Calculated properties

Formula  Symmetry  Case  Functional  Remark  Result
monoclinic hafnium(IV) oxide  P2<sub>1</sub>/c  S<sub>O</sub>–S<sub>O</sub>, lowest-energy structure taken separately for each charge  DFT (r2SCAN)  not checked against measurements  relaxation volume of the defect with charge +2, electron chemical potential at the VBM 7.2 Å^3; relaxation volume for q = +2, E<sub>F</sub> at the CBM 8.9 Å^3; dE_f/dε_∥ ((001) biaxial strain, tension positive, charge state +2, E<sub>F</sub> = E<sub>VBM</sub>) -394 meV/%; first derivative of the defect formation energy with respect to tensile strain, [100] uniaxial stress, q = +2, Fermi level pinned at the top of the valence band -1 meV/%
4H-carborundum  -  As<sub>Si</sub>–Cl<sub>C</sub>, lowest-energy structure taken separately for each charge  DFT (r2SCAN)  not checked against measurements  defect relaxation volume for q = 0 17.0 Å^3; formation energy sensitivity to equibiaxial tensile strain in the (001) plane for the defect with charge 0, ∂E<sub>form</sub>/∂ε -430 meV/%; strain sensitivity of the defect formation energy under [100] uniaxial tensile stress, signed minimum over orientations (q = 0) -188 meV/%; strain derivative of the defect formation energy for uniaxial stress along [100] (tensile strain positive), charge state 0, maximum over defect orientations -140 meV/%
2H-aluminium nitride  -  Ge<sub>Al</sub>–Zn<sub>Al</sub>, lowest-energy structure taken separately for each charge  hybrid DFT (HSE06)  not checked against measurements  relaxation volume of the defect with charge +1, electron chemical potential at the VBM 4.6 Å^3; relaxation volume for q = +1, E<sub>F</sub> at the CBM 11.6 Å^3; dE_f/dε_∥ ((001) biaxial strain, tension positive, charge state +1, E<sub>F</sub> = E<sub>VBM</sub>) -29 meV/%; minimum ∂E<sub>form</sub>/∂ε over orientations, uniaxial tension along [100] with lateral relaxation, charge state +1, Fermi level at E<sub>v</sub> -13 meV/%; maximum strain derivative of the defect formation energy over orientations, uniaxial tension along [100], charge state +1, Fermi level at the VBM -8 meV/%
hexagonal lanthanum sesquioxide  -  Hf<sub>La</sub>–Hf<sub>La</sub>, lowest-energy structure taken separately for each charge  DD-r²SCAN  depends on the cell's size; not checked against measurements  relaxation volume of the defect with charge +2, electron chemical potential at the VBM -6.4 Å^3; relaxation volume for q = +2, E<sub>F</sub> at the CBM -5.4 Å^3; dE_f/dε_∥ ((001) biaxial strain, tension positive, charge state +2, E<sub>F</sub> = E<sub>VBM</sub>) 318 meV/%; minimum ∂E<sub>form</sub>/∂ε over orientations, uniaxial tension along [100] with lateral relaxation, charge state +2, Fermi level at E<sub>v</sub> 50 meV/%; maximum strain derivative of the defect formation energy over orientations, uniaxial tension along [100], charge state +2, Fermi level at the VBM 68 meV/%
cuprite (red copper oxide)  -  P<sub>i</sub> center, in the lowest-energy configuration along its migration path  DD-r²SCAN  a rival form or path lies close; not checked against measurements  relaxation volume of the defect with charge +1, electron chemical potential at the VBM 13.9 Å^3; relaxation volume for q = +1, E<sub>F</sub> at the CBM 17.2 Å^3
Al<sub>3</sub>Ni<sub>2</sub>  P-3m1  O at a vacancy of Ni near Ni on Al's site, replacing one 1a Al atom  DFT (r2SCAN)  it's magnetic in only some functionals  point-defect relaxation volume from a 180-site supercell calculation -0.7 Å^3; minimum interatomic distance between the defect atom and Al 1.77 Å; Bader charge on the O point-defect atom -1.80 e
CuAu-type In<sub>0.5</sub>Ga<sub>0.5</sub>As  -  Au<sub>i</sub> center, ordered alloy, at the energy minimum of the migration path  hybrid DFT (HSE06)  a rival form or path lies close; not checked against measurements  relaxation volume of the defect with charge +1, electron chemical potential at the VBM 32.0 Å^3; relaxation volume for q = +1, E<sub>F</sub> at the CBM 48.6 Å^3
IrO2  P42/mnm  interstitial Cl, another low site, Cl takes a site of O and pushes that atom out, Cl next to 3 Ir and 4 O, host O displaced off the lattice sites, 0.26 Å from the nearest ideal O site  DFT (r2SCAN)  rough, from a coarse k-mesh  relaxation volume 17.6 Å^3
α-quartz germanium(IV) oxide  -  Sn<sub>i</sub> center, in the lowest-energy configuration along its migration path  hybrid DFT (HSE06)  depends on the cell's size; a rival form or path lies close; not checked against measurements  relaxation volume of the defect with charge +4, electron chemical potential at the VBM -32.0 Å^3; relaxation volume for q = +4, E<sub>F</sub> at the CBM 3.9 Å^3
zinc-blende gallium(III) antimonide  -  S<sub>Sb</sub> center, lowest-energy structure taken separately for each charge  hybrid DFT (HSE06)  not checked against measurements  relaxation volume of the defect with charge +1, electron chemical potential at the VBM -12.2 Å^3; relaxation volume for q = +1, E<sub>F</sub> at the CBM 12.3 Å^3; dE_f/dε_∥ ((001) biaxial strain, tension positive, charge state +1, E<sub>F</sub> = E<sub>VBM</sub>) 47 meV/%; first derivative of the defect formation energy with respect to tensile strain, [110] uniaxial stress, q = +1, Fermi level pinned at the top of the valence band 23 meV/%
monoclinic ZrO2  P21/c  Ti on Zr's site next to a vacancy of O, in its lowest form at each charge  DD-r²SCAN  not checked against measurements  defect relaxation volume for q = 0 -4.0 Å^3
diamond cubic elemental silicon  Fd-3m  C<sub>Si</sub>–S<sub>Si</sub>, lowest-energy structure taken separately for each charge  hybrid DFT (HSE06)  -  defect relaxation volume for q = 0 -18.7 Å^3; formation energy sensitivity to equibiaxial tensile strain in the (001) plane for the defect with charge 0, ∂E<sub>form</sub>/∂ε 144 meV/%; strain sensitivity of the defect formation energy under [110] uniaxial tensile stress, signed minimum over orientations (q = 0) -13 meV/%; strain derivative of the defect formation energy for uniaxial stress along [110] (tensile strain positive), charge state 0, maximum over defect orientations 147 meV/%
IrSi  Pnma  Cl trapped at a vacancy of Si, Cl next to 6 Ir and 2 Si  DFT (r2SCAN)  rough, from a coarse k-mesh  relaxation volume 6.0 Å^3
α-Al2O3  R-3c  interstitial Fe, in its lowest form at each charge  DFT (r2SCAN)  not checked against measurements  relaxation volume of the defect with charge +1, electron chemical potential at the VBM 12.0 Å^3; relaxation volume for q = +1, E<sub>F</sub> at the CBM 19.9 Å^3
zinc-blende aluminium arsenide  -  Ni<sub>Al</sub> center, lowest-energy structure taken separately for each charge  DFT (r2SCAN)  not checked against measurements  relaxation volume of the defect with charge -2, electron chemical potential at the VBM -3.4 Å^3; relaxation volume for q = -2, E<sub>F</sub> at the CBM 2.9 Å^3; dE_f/dε_∥ ((001) biaxial strain, tension positive, charge state -2, E<sub>F</sub> = E<sub>VBM</sub>) 17 meV/%; minimum ∂E<sub>form</sub>/∂ε over orientations, uniaxial tension along [110] with lateral relaxation, charge state -2, Fermi level at E<sub>v</sub> -3 meV/%; maximum strain derivative of the defect formation energy over orientations, uniaxial tension along [110], charge state -2, Fermi level at the VBM 20 meV/%
zinc-blende GaAs  F-43m  interstitial Ir, in its lowest form at each charge  DD-r²SCAN  -  defect relaxation volume for q = 0 18.6 Å^3; minimum dE_f/dε over defect orientations for biaxial tensile strain in the (001) plane, charge state 0 -118 meV/%; biaxial strain coefficient of the defect formation energy ((001) plane, tensile positive), highest value over all orientations, charge state 0 -88 meV/%; strain sensitivity of the defect formation energy under [110] uniaxial tensile stress, signed minimum over orientations (q = 0) -74 meV/%; strain derivative of the defect formation energy for uniaxial stress along [110] (tensile strain positive), charge state 0, maximum over defect orientations -22 meV/%
beta-gallium sesquioxide  C2/m  Cl<sub>O</sub>–Mg<sub>Ga</sub>, lowest-energy structure taken separately for each charge  HSEsol  not checked against measurements  defect relaxation volume for q = 0 11.6 Å^3; formation energy sensitivity to equibiaxial tensile strain in the (001) plane for the defect with charge 0, ∂E<sub>form</sub>/∂ε -147 meV/%; ∂E<sub>form</sub>/∂ε for [100] uniaxial loading with free lateral relaxation, tensile strain positive, charge 0 -28 meV/%
diamond-cubic Ge  Fd-3m  In on Ge's site next to a vacancy of Ge, in its lowest form at each charge  DD-r²SCAN  the spin is unsure  relaxation volume of the defect with charge -1, electron chemical potential at the VBM -15.7 Å^3; relaxation volume for q = -1, E<sub>F</sub> at the CBM -23.4 Å^3; dE_f/dε_∥ ((001) biaxial strain, tension positive, charge state -1, E<sub>F</sub> = E<sub>VBM</sub>) 94 meV/%; minimum ∂E<sub>form</sub>/∂ε over orientations, uniaxial tension along [110] with lateral relaxation, charge state -1, Fermi level at E<sub>v</sub> -6 meV/%; maximum strain derivative of the defect formation energy over orientations, uniaxial tension along [110], charge state -1, Fermi level at the VBM 99 meV/%
zincite (zinc monoxide)  -  Ag<sub>Zn</sub>–In<sub>Zn</sub>, lowest-energy structure taken separately for each charge  DD-r²SCAN  not checked against measurements  relaxation volume of the defect with charge +1, electron chemical potential at the VBM 14.3 Å^3; relaxation volume for q = +1, E<sub>F</sub> at the CBM 16.8 Å^3; dE_f/dε_∥ ((001) biaxial strain, tension positive, charge state +1, E<sub>F</sub> = E<sub>VBM</sub>) -215 meV/%; minimum ∂E<sub>form</sub>/∂ε over orientations, uniaxial tension along [100] with lateral relaxation, charge state +1, Fermi level at E<sub>v</sub> -94 meV/%; maximum strain derivative of the defect formation energy over orientations, uniaxial tension along [100], charge state +1, Fermi level at the VBM -37 meV/%
C  Fd-3m  interstitial Pt, in the lowest form on its migration path  DFT (PBEsol)  a rival form or path lies close; the same calculation in r2SCAN missed its lab check  defect relaxation volume for q = 0 24.0 Å^3
rutile tin(IV) oxide  -  Sb<sub>i</sub> center, in the lowest-energy configuration along its migration path  DFT (r2SCAN)  not checked against measurements  relaxation volume of the defect with charge +3, electron chemical potential at the VBM 24.4 Å^3; relaxation volume for q = +3, E<sub>F</sub> at the CBM 50.1 Å^3
zinc-blende indium monophosphide  -  C<sub>P</sub>–C<sub>P</sub>, lowest-energy structure taken separately for each charge  hybrid DFT (HSE06)  -  relaxation volume of the defect with charge +2, electron chemical potential at the VBM -3.7 Å^3; relaxation volume for q = +2, E<sub>F</sub> at the CBM 24.7 Å^3; dE_f/dε_∥ ((001) biaxial strain, tension positive, charge state +2, E<sub>F</sub> = E<sub>VBM</sub>) 15 meV/%; minimum ∂E<sub>form</sub>/∂ε over orientations, uniaxial tension along [110] with lateral relaxation, charge state +2, Fermi level at E<sub>v</sub> -6 meV/%; maximum strain derivative of the defect formation energy over orientations, uniaxial tension along [110], charge state +2, Fermi level at the VBM 21 meV/%
titanium carbosilicide  P6<sub>3</sub>/mmc  H bound to the Ti vacancy, minimum-energy V_Ti site, H neighbors: 3 Ti, one Si relocated to give Si_Ti + V_Si  DFT (r2SCAN)  rough, from a coarse k-mesh  relaxation volume -1.7 Å^3
zirconium monosilicide  Cmcm  O<sub>i</sub>–Vac<sub>Zr</sub>  DFT (r2SCAN)  -  point-defect relaxation volume from a 192-site supercell calculation 1.8 Å^3; minimum interatomic distance between the defect atom and Si 1.79 Å; O–vacancy-centre distance 1.87 Å; Bader charge on the O point-defect atom -1.50 e
hafnium(III) nitride  Fm-3m  Br bound to the Hf vacancy, Br coordinated by 6 N and 4 Hf  DFT (r2SCAN)  rough, from a coarse k-mesh  relaxation volume 11.1 Å^3
ordered Hf<sub>0.5</sub>Zr<sub>0.5</sub>O<sub>2</sub>  Pc  Y<sub>Zr</sub>–Vac<sub>O</sub>, ordered phase of the alloy, minimum-energy defect configuration at each q  DD-r²SCAN  not checked against measurements  defect relaxation volume for q = 0 3.7 Å^3
rhombohedral lanthanum aluminium oxide  R-3c  Ca<sub>La</sub> center, lowest-energy structure taken separately for each charge  HSEsol  rough, as the host's stress is far from linear; not checked against measurements  relaxation volume of the defect with charge +1, electron chemical potential at the VBM -1.4 Å^3; relaxation volume for q = +1, E<sub>F</sub> at the CBM -3.2 Å^3
bixbyite diindium trioxide  -  Si<sub>In</sub>–Si<sub>In</sub>, lowest-energy structure taken separately for each charge  DFT (r2SCAN)  not checked against measurements  relaxation volume of the defect with charge +2, electron chemical potential at the VBM -17.9 Å^3; relaxation volume for q = +2, E<sub>F</sub> at the CBM -7.1 Å^3; minimum dE_f/dε over defect orientations for biaxial tensile strain in the (001) plane, q = +2, E<sub>F</sub> at the VBM 79 meV/%; max. slope of formation energy vs. (001) biaxial tensile strain across orientational variants of the defect, q = +2, E<sub>F</sub> = VBM 287 meV/%; minimum ∂E<sub>form</sub>/∂ε over orientations, uniaxial tension along [110] with lateral relaxation, charge state +2, Fermi level at E<sub>v</sub> -32 meV/%; maximum strain derivative of the defect formation energy over orientations, uniaxial tension along [110], charge state +2, Fermi level at the VBM 122 meV/%
calcium difluoride  Fm-3m  In<sub>Ca</sub>–Vac<sub>Ca</sub>, in the lowest-energy configuration along its migration path  hybrid DFT (HSE06)  not checked against measurements  relaxation volume of the defect with charge -1, electron chemical potential at the VBM 5.8 Å^3; relaxation volume for q = -1, E<sub>F</sub> at the CBM -6.3 Å^3
wurtzite gallium mononitride  -  Si<sub>Ga</sub>–N<sub>i</sub>, lowest-energy structure taken separately for each charge  DD-r²SCAN  not checked against measurements  defect relaxation volume for q = 0 6.6 Å^3; formation energy sensitivity to equibiaxial tensile strain in the (001) plane for the defect with charge 0, ∂E<sub>form</sub>/∂ε -108 meV/%; strain sensitivity of the defect formation energy under [100] uniaxial tensile stress, signed minimum over orientations (q = 0) -69 meV/%; strain derivative of the defect formation energy for uniaxial stress along [100] (tensile strain positive), charge state 0, maximum over defect orientations 28 meV/%
cobalt disilicide  Fm-3m  single additional B atom, Co-site kick-out, with the displaced Co kept in the cell  DFT (r2SCAN)  probably only metastable against splitting into two defects  point-defect relaxation volume from a 192-site supercell calculation 0.9 Å^3; minimum interatomic distance between the defect atom and Si 2.26 Å; Bader charge on the B point-defect atom -1.27 e
columbium carbide  Fm-3m  migration of the N interstitial, highest saddle point along the three-dimensional migration path, N adjacent to 4 C and 4 Nb  DFT (r2SCAN)  rough, from a coarse k-mesh  relaxation volume 9.2 Å^3